Computed values

With r²SCAN+rVV10, we obtain for a surface W atom (bonded to 10 W, and to O of the adsorbate; 0.3 Å above the adsorbate-free surface's top heavy atom) beside reacted Si(OEt)4 (split into C6H15O3Si (on W) and C2H5O (on W)) on bare (110)-oriented tungsten surface (adsorbed at an areal density of 0.88/nm²) (remark: other products may be lower) a shortest W-W bond distance of 2.73 Å, a max. W-W bond distance of 3.32 Å and a length of the W-O bond to the adsorbed species of 1.87 Å.